{"formula": "NbGeAs", "sg": "P4/nmm", "xc": "SevenNet-l3i5 (machine-learned potential)", "cell volume per atom [Å^3/atom]": 17.4}
{"formula": "Fe₃Co₃Pt₄", "sg": "No. 156", "xc": "EAM (force field)", "cell volume per atom [Å^3/atom]": 12.7}